{"compound": "Ti4HfN5 (001) surface", "space_group": "I4/m, tetragonal", "system": "d_slab = 8.7 Å", "method": "GGA-PBE", "density of states N(E) averaged over approximately EF ± 0.2 eV [states/eV per atom]": 0.460}
{"compound": "MoFeSi2", "system": "(001) film, slab thickness of about 9 Å, indexed in the ordered cell, Mo atoms nearest the surface replaced with Ta", "method": "r²SCAN", "density of states N(E) averaged over approximately EF ± 0.2 eV [states/eV per atom]": 0.570, "spin polarization P close to the Fermi level [%]": -16.14, "maximum site-projected spin moment [Bohr magnetons]": 2.218}
{"compound": "MgSiP2", "space_group": "R-3m", "method": "GGA-PBE", "density of states N(E) averaged over approximately EF ± 0.2 eV [states/eV per atom]": 0.384, "average Fermi velocity [10⁵ m/s]": 5.613}
{"compound": "hafnium mononitride (10-10) surface", "space_group": "P63/mmc, hexagonal", "system": "d_slab = 10.8 Å", "method": "r²SCAN", "density of states N(E) averaged over approximately EF ± 0.2 eV [states/eV per atom]": 0.360}